Simulation summary

We ran DFT-PBEsol on the W_3 cluster on fluorinated α-Al2O3(0001) (15.3 bridging F/nm²) (not reacted with the substrate) (remark: the same calculation in r2SCAN+rVV10 missed its lab check; the flat form isn't level) and found that its energy of the heaped or upright form less the flat-lying form is 0.00 eV. We ran RPBE on Ir(Zn) Σ11 (113)/[1-10] symmetric tilt grain boundary, fcc Ir host with Zn at the boundary (areal solute density 1/0.86 nm⁻²) (remark: the same calculation in r2SCAN missed its lab check) and found that its energy change on moving the solute from a substitutional site in bulk Ir to the most stable segregation site is -0.23 eV. When the reaction O-SiH2(NHtBu)* + H2O → O-SiH2(OH)* + tBuNH2 (co-reactant's ligand exchange; following O-H* + SiH2(NHtBu)2 → O-SiH2(NHtBu)* + tBuNH2; the grafted Si is bonded to one O of the surface) on alpha-cristobalite SiO2 (101) surface, single silanol coverage 4.9 /nm² (1.63 nm² surface cell) is calculated with r2SCAN+rVV10 (remark: not checked against measurements), the adsorption energy prior to reaction, negative for binding is -0.76 eV, the overall reaction energy, from separated reactants to separated products is -0.34 eV, the pre-desorption reaction energy, from separated reactants to adsorbed products is -1.24 eV and the energy needed to release the adsorbed product into the gas phase is 0.89 eV. When a surface Hf atom (bonded to 6 O and N; 1.6 Å below the surface's top heavy atom; one of 4 alike) of amino-functionalized (001) facet of monoclinic-phase HfO2, carrying 3.8 NH2 bridges and 3.8 OH bridges per nm² is calculated with r2SCAN ΔSCF on r2SCAN+rVV10 geometries (remark: its lab check passed, but had no case like this; the surface is metastable, as it has a lower form; its calibration, in a metal, may not carry over; less sure for a transition metal in a compound), the vacuum-referenced Hf 4f7/2 core-level binding energy calibrated against one experimental peak is 20.81 eV. We ran HSE06 (partly with r2SCAN force constants) + T-matrix and Boltzmann transport on the point defect Sn_P in zinc-blende gallium phosphide (space group F-43m) (defect charge -1, conc. 1E20 cm-3, temp. 300 K, relaxation-time approx., w/o free-carrier scattering) (remark: the same calculation in r2SCAN missed its lab check on dopants that give free carriers; the defect's scattering is probably a little low) and found that its phonon frequency at 50% thermal conductivity accumulation is 1.4 THz and its Λph at 50% cumulative κph is 500 nm. When a hydroxyl's O at interstitial H (charge +1) in InGaZnO4 (amorphous) is calculated with r2SCAN with half a core hole (remark: such values missed their lab check; a learned potential made the glass; some sites aren't minima in HSE06; some sites include a lasting rearrangement of the glass), the shift of the intensity-weighted mean energy of the oxygen K-edge absorption from the same atom's defect-free value, averaged across the 8 sites where the absorber is bound to 1 In and 1 Ga is 1.41 eV, the shift of the centroid of the O K-edge absorption (relative to the same atom without the defect, mean over the 8 sites where it's bonded to 1 In, 1 Ga and 1 Zn) is 1.17 eV, the shift of the intensity-weighted mean energy of the oxygen K-edge absorption from the same atom's defect-free value, averaged across the 4 sites where the absorber is bound to 1 In and 1 Zn is 1.13 eV and the shift of the intensity-weighted mean energy of the oxygen K-edge absorption from the same atom's defect-free value, averaged across the 11 sites where the absorber is bound to 1 In and 2 Zn is 1.39 eV. When the point defect W_i in zirconium silicate (space group I4_1/amd) is calculated with DD-RSH-CAM (remark: a lower state may be missing; this method missed its lab check), the maximum stable charge state is 6 e. When an O atom (bonded to C, and to W of the surface) of intact adsorbed CO2 on bare W(110) (coverage 0.88 per nm²) is calculated with PBEsol ΔSCF on r2SCAN+rVV10 geometries (remark: its lab check passed, but had no case like this; at best metastable, as a reacted form is lower), the O 1s binding energy (referenced to the Fermi level, calibrated to one measured line) is 530.88 eV.